First-principles data

With PBEsol+D3, we obtain for the (11-20) surface plane of Au2 Ba1 Sn1 in R-3m (11.9 Å thick) a near-Fermi-level density of states (DOS, window half-width ≈ 0.2 eV) of 0.463 states/eV per atom.

With GAM, we obtain for the (10-10) surface plane of In2 Mg7 in P-31m (9.5 Å thick) a near-Fermi-level density of states (DOS, window half-width ≈ 0.2 eV) of 0.480 states/eV per atom.

Calculations on the (10-10) surface of TiNbAl in P63/mmc (7.9 Å film) with SCAN+rVV10 (remark: doubtful) yield a near-Fermi-level density of states (DOS, window half-width ≈ 0.2 eV) of 0.937 states/eV per atom.

With DFT-HSE06, we obtain for Ba1 Bi3 Pt1 in Pmn21 a near-Fermi-level density of states (DOS, window half-width ≈ 0.2 eV) of 0.409 states/eV per atom.